First-principles data

We ran PBEsol on the (010) face of orthorhombic KCNS (9.9 Å film) and found that its surface formation energy is 0.18 J/m2. We ran HISS on the (010) face of In1 Na5 O4 (Pmmn) (7.6 Å film) (remark: doubtful: it includes the strain energy of another functional's geometry) and found that its surface formation energy is 0.76 J/m2. We ran PBEsol on the (110) surface of Co4Pt5Zn (P4/mmm) (3.8 Å film) and found that its surface formation energy is 2.34 J/m2. When the (010) face of Si1 V5 (Cmmm) (12.2 Å film) is calculated with PBEsol, the surface formation energy is 3.17 J/m2. When the (010) face of monoclinic Pt3Si (7.8 Å film) is calculated with r²SCAN+SOC (remark: doubtful: it includes the strain energy of another functional's geometry), the surface formation energy is 1.84 J/m2. We ran GAM on the (010) face of Pd2 Si2 Zr1 (Cmc2_1) (11.2 Å film) (remark: doubtful: it includes the strain energy of another functional's geometry) and found that its surface formation energy is 1.68 J/m2. We ran r²SCAN+SOC on the (10-11) face of P1 Pt6 Y2 (R-3m) (14.0 Å film) (remark: doubtful: it includes the strain energy of another functional's geometry) and found that its surface formation energy is 1.46 J/m2. We ran HSEsol on the (11-20) surface of KInH (R-3m) (10.2 Å film) (remark: doubtful: it includes the strain energy of another functional's geometry) and found that its surface formation energy is 0.45 J/m2. We ran PBEsol on the (110) face of Ag1 Ga2 Sc8 (C2/m) (8.9 Å film) and found that its surface formation energy is 1.44 J/m2. When the (110) face of Li1 Ru1 Si1 Ta1 (F-43m) (19.1 Å film) is calculated with r²SCAN+SOC, the surface formation energy is 2.29 J/m2. When the (010) face of La1 P1 Te1 (Pnma) (6.0 Å film) is calculated with HSEsol (remark: doubtful: it includes the strain energy of another functional's geometry), the surface formation energy is 1.06 J/m2. We ran HSE06 on the (110) face of TiSi2-type TiGe2 (4.3 Å film) (remark: doubtful: it includes the strain energy of another functional's geometry) and found that its surface formation energy is 1.50 J/m2. When the (11-20) surface of Ta3TiC4 (R-3m) (6.2 Å film) is calculated with optPBE-vdW (remark: doubtful: it includes the strain energy of another functional's geometry), the surface formation energy is 3.53 J/m2. When the (101) surface of MoSi2-type Au2Al (I4/mmm) (15.6 Å film) is calculated with HSE06 (remark: doubtful: it includes the strain energy of another functional's geometry), the surface formation energy is 1.21 J/m2. When the (001) face of Pd1 Se2 (Pa-3) (6.2 Å film) is calculated with MACE-MPA-0 (machine-learned potential), the surface formation energy is 0.17 J/m2. We ran PBEsol on the (010) face of Sb2 Sr1 (P2_1/m) (10.8 Å film) and found that its surface formation energy is 0.66 J/m2. We ran HSE06 on the (100) surface of PtPdZn4 (C2/m) (12.2 Å film) (remark: doubtful: it includes the strain energy of another functional's geometry) and found that its surface formation energy is 0.91 J/m2. When the (001) face of Cu1 Sb1 Te1 (Pnma) (9.0 Å film) is calculated with LDA (remark: doubtful: it includes the strain energy of another functional's geometry), the surface formation energy is 0.93 J/m2. When the (100) face of Hg2 Mg1 Te3 (Cmc2_1) (20.6 Å film) is calculated with HSE06, the surface formation energy is 0.09 J/m2. We ran LDA on the (0001) surface of Ca2Y2Au3 (R-3m) (16.3 Å film) and found that its surface formation energy is 1.19 J/m2. When the (100) face of P2 Ru2 Sc1 (I4/mmm) (4.0 Å film) is calculated with HISS (remark: doubtful: it includes the strain energy of another functional's geometry), the surface formation energy is 2.23 J/m2. We ran PBEsol on the (10-11) face of Ni7 Ti6 (R-3m) (12.1 Å film) and found that its surface formation energy is 2.62 J/m2. We ran SevenNet-0 (machine-learned potential) on the (110) surface of VRu2Zn (Fm-3m) (8.4 Å film) and found that its surface formation energy is 2.15 J/m2. We ran r²SCAN+D3(BJ) on the (010) face of S3 Y2 (Pnma) (3.8 Å film) and found that its surface formation energy is 0.67 J/m2. When the (010) face of fergusonite LuNbO4 (16.2 Å film) is calculated with PBEsol, the surface formation energy is 1.34 J/m2. We ran PBEsol on the (11-20) face of Fe2 Ni5 (R-3m) (3.7 Å film) and found that its surface formation energy is 2.66 J/m2. We ran HSE03 on the (10-10) surface of YCuPb (P63mc) (7.9 Å film) (remark: doubtful: it includes the strain energy of another functional's geometry) and found that its surface formation energy is 1.32 J/m2. We ran PBEsol on the (10-10) face of β-NaN3 (8.4 Å film) and found that its surface formation energy is 0.41 J/m2. We ran SevenNet-l3i5 (machine-learned potential) on the (100) face of Al3 Cu1 Ru2 (P4/nmm) (8.5 Å film) and found that its surface formation energy is 1.80 J/m2. We ran r²SCAN on the (100) face of B1 Cu2 Se3 (Cmc2_1) (11.0 Å film) and found that its surface formation energy is 0.36 J/m2. We ran r²SCAN on the (110) face of Cu1 Pt2 W1 (P4/mmm) (7.8 Å film) and found that its surface formation energy is 2.54 J/m2. When the (100) face of Ba1 Ga2 Ni2 (I4/mmm) (10.4 Å film) is calculated with r²SCAN+rVV10, the surface formation energy is 1.06 J/m2.